Computed values

| Crystal | System | Theory | Remark | Oxygen K-edge XAS onset (0.25 Mb cross-section threshold) [eV] | Absorption-weighted mean photon energy ⟨E⟩ at the O K edge from 528 to 548 eV [eV] | O K-edge XAS peak position (1st of 3 peaks) [eV] | Energy of the 2nd of 3 maxima in the oxygen K-edge X-ray absorption spectrum [eV] | Oxygen K-edge NEXAFS peak position (3rd peak out of 3) [eV] |
|---|---|---|---|---|---|---|---|---|
| low-density a-InGaZnO4 (ρ = 4.75 g/cm³) | O atom (neighbours Ga at 1.82 Å (which has 4 O), Zn at 1.95 Å (4 O), In at 2.08 Å (5 O)), defect-free, melt-quenched sample 4, broadened by 1 eV, energy scale aligned to the experimental peak of ZnO | r2SCAN with a full core hole | such values missed their lab check; a learned potential made the glass | 531.89 | 538.71 | 533.9 | 539.5 | 541.5 |